| Formula | Space group | Theory | Result |
|---|---|---|---|
| ZrFeF<sub>7</sub> | No. 15 | r2SCAN+U+rVV10 | magnetic moment per atom 0.00 μB/atom |
| Mg2CdSeS2 | Cmc21 | hybrid DFT (HSE06) | theoretical E<sub>gap</sub> 3.44 eV |
| FeNbHf<sub>2</sub> | No. 63 | DFT (r2SCAN) | E<sub>f</sub> 0.06 eV per atom |
| BaB<sub>3</sub>C<sub>2</sub>N | No. 5 | DFT (r2SCAN) | theoretical E<sub>gap</sub> 0.00 eV |